Computed values

compound, space group, method, formation energy [eV/atom]
tetragonal Hf₂TaSb₂, #139, DFT (r2SCAN), -0.4
orthorhombic sodium trisilicate, #39, DFT (r2SCAN), -2.8
hexagonal Hf₁₂C₈As₃, #193, DFT (r2SCAN), -1.1
monoclinic KBeSiH₅, #12, DFT (r2SCAN), -0.2